DFT results

With DFT-HSE06, we obtain for a (100)-oriented surface of LaIrSn3 (I4mm) (9.5 Å film) (remark: doubtful: it includes the strain energy of another functional's geometry) a surface energy of 0.83 J/m².